Formula; Space group; Case; Functional; Remark; Result
bare monoclinic HfO2(-111); -; "C atom (bonded to H, 2 C and Pt; one of 4 alike) of intact adsorbed Pt(MeCp)Me3, coverage 0.76 per nm²"; HSE06 ΔSCF on r²SCAN+rVV10 geometries; its lab check passed, but had no case like this; binding energy E_b of the carbon 1s level with respect to the vacuum level of the surface without adsorbates (calibrated to one measured line) 290.20 eV
amorphous mixed oxide of indium, gallium and zinc in the atomic proportions 5:1:3; -; "Zn atom (bonded to 4 O; 2.78 Å from the defect) at interstitial H (charge -1; as H on metal; nearest metals In at 1.8 Å, In at 1.9 Å, Zn at 2.8 Å, Ga at 2.9 Å and Zn at 3.2 Å)"; r2SCAN; "such values missed their lab check; a learned potential made the glass; usually not the lowest form at this charge"; "⁶⁷Zn quadrupolar coupling constant C_Q -19.3 MHz; electric field gradient asymmetry parameter 0.57"
the aqueous conversion of [Pb(CH2N5)(OH)(H2O)3] (roughly square pyramidal, singlet, ligand bound by 1 ring N) to [Pb(CH2N5)(OH)(H2O)2] (seesaw, singlet, ligand bound by 1 ring N); -; "balanced by liquid water; ligand, in any protonation state: 5-aminotetrazolate"; ωB97M-V/SMD//B3LYP-D4 with no outer waters; not checked against measurements; standard Gibbs free energy change at 25 °C -8.9 kJ mol⁻¹
phosphorus-doped oxide (PSG) with 1 P per 8 Si (Si32P4O74 cell); -; one Ar atom, at one cell's bottleneck, in a ring of 9 Si, 1 P and 10 O atoms, centred 1.56 Å from the nearest atom of the undisturbed glass, closest contact Ar to O 2.63 Å; r²SCAN on r²SCAN+rVV10 geometries; "not checked against measurements; the glass is a bond-switching model"; "permeation barrier (highest point on the lowest-barrier path through the glass, relative to the free gas) 1.72 eV; E_a for diffusion (highest transition state on the easiest route through the glass vs. the most stable site) 1.80 eV"
α-cristobalite SiO2(101) with a single-silanol density of 4.9 nm⁻²; -; reaction O-H* + Sn(OMe)4 → O-Sn(OMe)3* + MeOH (first ligand exchange), 1.63 nm² surface cell; r²SCAN+rVV10; -; "TS bond length of the new H-O bond 1.26 Å; TS bond length of the new Sn-O bond 2.17 Å; TS bond length of the scissile O-H bond 1.18 Å; TS bond length of the scissile Sn-O bond 2.13 Å; lower bound on the magnitude of the unstable-mode frequency at the transition state 799 cm-1"
unsupported (0001) nanosheet of 6 cation layers taken from the wurtzite polymorph of ZnO (P6_3mc); -; (2×2) surface cell, OH⁻ on the positive face and H⁺ on the negative face, 2 of each added per 36 Å²; r²SCAN+rVV10; "not checked against measurements; sensitive to the arrangement of H; the k-mesh can miss a band edge"; "IE (positive polar face) 4.25 eV; ionization energy of the negative polar surface 4.78 eV; E_vac − E_CBM at the positive polar face 2.92 eV; E_vac − E_CBM at the negative polar face 3.45 eV; calculated electronic band gap (counting any surface states) 1.34 eV"
zirconium; P63/mmc; Ca_Zr center; PBEsol on r²SCAN geometries; not checked against measurements; E_sol(Ca) vs. bulk Ca 1.00 eV
In interstitial in a-Ti35Al15N50; -; initial guess: largest voids, structure relaxed, mean across sites; r2SCAN; a learned potential made the glass; "electrons lost by In at the lowest-barrier hop's transition state (Bader analysis) 0.62 e; Bader volume of In at the saddle point of the lowest-barrier hop 18.5 Å3; on-site magnetic moment of indium at the saddle point of the lowest-activation-energy hop 0 μB; d_NN(In) at the saddle point of the lowest-barrier hop 2.17 Å"